We ran transition-state theory on r2SCAN+rVV10 on the reaction PhCOOH → C7H5O2* + H* (by O-H scission, opening one of the surface's Si-O bonds; PhCOOH = benzoic acid) on amorphous SiO2 with 4.1 OH per nm² (1.45 nm² cell, gas at 10 Pa) (remark: this method missed its lab check on sticking probabilities; one patch of a glass that a learned potential made; the slab has a lower form; with estimated vibrations) and found that its log10 of the pre-exponential factor for the reaction from the adsorbed state in s⁻¹ at 250 °C is 14.5 and its log10(k/s⁻¹) from the adsorbed state at 250 °C is 2.0. We ran r2SCAN+rVV10//rev-vdW-DF2 on the reaction Co(EtCp)* → Co(cyclo[C(CHCH3)CHCHCHCH])* + H* on Al/Co-terminated CoAl(110) (remark: this method puts whole depositions too far uphill; the energy of spin polarization is rev-vdW-DF2's; the program warned about an electronic state; the slab's lower magnetic state isn't used) and found that its reaction energy with each species adsorbed separately is -0.46 eV. When the gas-phase dissociative electron attachment e⁻ + IrCp(CO)(NH3) → IrCp(NH3)⁻ (rearranged) + CO is calculated with ωB97M-V//ωB97X-D3(BJ) (remark: not checked against measurements), the thermochemical threshold at 0 K is 2.54 eV. We ran r2SCAN+rVV10 on lone zinc atom on a free-standing one-layer 1H-WS2 membrane with a top-side S vacancy dimer (adsorbed from above) and found that its QTAIM charge of Zn is 0.30 e, its local magnetic moment on the Zn atom from Hirshfeld partitioning is 0.22 Bohr magnetons, its total spin moment M_tot is 2 Bohr magnetons and its closest Zn–W distance is 2.59 Å. We ran scalar-relativistic r2SCAN on the indium–mercury neutral-atom pair in isolation (lowest electronic state identified) and found that its E_HOMO at R = 0.4 Å is -3.11 eV, its E_HOMO at R = 0.45 Å is -6.03 eV, its E_HOMO at R = 0.5 Å is -4.97 eV, its E_HOMO at R = 0.6 Å is -2.53 eV, its E_HOMO at R = 0.7 Å is -3.23 eV and its E_HOMO at R = 0.8 Å is -4.34 eV. We ran LAK on r2SCAN geometries on an O atom (bonded to 3 In and 1 Ga; 3.58 Å from the defect) at an O vacancy (charge 0; the missing O was bonded to 4 In; nearest metals In at 1.7 Å, In at 2.1 Å, In at 2.5 Å, In at 2.6 Å and Ga at 3.8 Å) in amorphous In-Ga mixed oxide with a molar In-to-Ga ratio of 1:1 (remark: such values missed their lab check; a learned potential made the glass; includes a lasting rearrangement of the glass) and found that its oxygen-17 quadrupolar coupling C_Q is 1.21 MHz. We ran HISS on interstitial Cl in amorphous In-Ga-Zn oxide (In:Ga:Zn = 2:1:1) (at a site where it rests at charge -1 as a chloride ion, with Cl bonded to In at 2.42 Å, Ga at 2.61 Å, Fermi level at the conduction band minimum, against ½Cl2) (remark: a learned potential made the glass; not checked against measurements; one site in one model) and found that its E_form, charge state -1 is -1.53 eV. When the gas-phase dissociative electron attachment e⁻ + SiEtF3 → SiF3⁻ + C2H5 is calculated with PBE0-D3(BJ)//ωB97X-D3(BJ) (remark: not checked against measurements), the thermochemical threshold at 0 K is 1.71 eV. We ran RPBE//rev-vdW-DF2 on the reaction BBB* → B2* + B* on Mo(110) (remark: not checked against measurements) and found that its reaction energy with each species adsorbed separately is 0.67 eV. When Ta(NH2)F* decomposition to TaF* and NH2* over the N-terminated (10-11) facet of epsilon-TaN is calculated with rev-vdW-DF2, the tantalum-nitrogen distance in the activated complex (bond being broken) is 3.12 Å, the magnitude of the imaginary frequency at the transition state in the rigid-slab approximation is 114 cm⁻¹, the q_ads(TS), net Bader charge is 0.27 e and the ZPE correction to Ea,fwd is -0.03 eV. When layered hexagonal phase of Al0.75Sc0.25N containing zinc at 8.33% and silicon at 8.33% of the cation sites, constrained to stay flat (cell and ions relaxed to zero stress, single Al28Sc12Si4Zn4N48 SQS cell) is calculated with DFT-LDA (remark: not checked against measurements), the energy difference from the wurtzite phase, E − E_wurtzite is 107.4 meV per formula unit. We ran rev-vdW-DF2 on Ru(acac)(CO)2 adsorbed on Ru(0001) precovered with 15.7 Si per nm² (1.59 nm² cell, acac: acetylacetonate) (remark: this method missed its lab check on clean surfaces; the search may have missed a lower arrangement of the layer) and found that its formation energy ΔEf with respect to solid ruthenium and gaseous CH4, H2O and H2 is 6.40 eV. When a Si atom (bonded to 4 O at 1.62 to 1.65 Å; 4.6 Å from the defect's centre; 0.6 Å into the amorphous SiO2 from the interface) at interstitial H (charge +1; 1.5 Å into the amorphous SiO2 from the interface) in a stack of amorphous SiO2 with a monoclinic HfO2(001) overlayer is calculated with r2SCAN ΔSCF on HSE06 geometries (remark: atoms' shifts narrowly missed their lab check; one small model of the interface; the frozen core made Si's shifts 12% too large in test molecules), the Si 2p core-level shift (CLS) referenced to the same atom in the defect-free cell is 0.23 eV. When a single Cu adatom on the W_0.75Zn_0.25 top layer of W(110) is calculated with transition-state theory on r2SCAN+rVV10 (remark: not checked against measurements; the added element's arrangement is assumed; the prefactor is assumed, and may be tenfold off), the adatom-surface atom exchange rate per path at 25 °C is 4.2 s⁻¹, the adatom-surface atom exchange rate per path at 100 °C is 880 s⁻¹, the adatom-surface atom exchange rate per path at 250 °C is 390000 s⁻¹ and the adatom-surface atom exchange rate per path at 400 °C is 1.1e+07 s⁻¹. We ran rev-vdW-DF2//r2SCAN+rVV10 on the reaction SiHCl3 → SiHCl2* + Cl* (opening one of the surface's Si-Ge bonds) on Si0.5Ge0.5(100)-(2×1), with one Cl on each dimer atom (1.22 nm² cell) (remark: r2SCAN+rVV10 missed its lab check on barriers; a lower path may exist; one random arrangement of the alloy) and found that its activation energy Ea referenced to the adsorbed state is 2.50 eV and its ΔE‡ relative to the separated reactants is 2.25 eV. When NbPd2 (Immm, No. 71) (r2SCAN-relaxed structure, a < b < c) is calculated with GGA-PBEsol, the average Fermi velocity is 5.91 ×10⁵ m/s.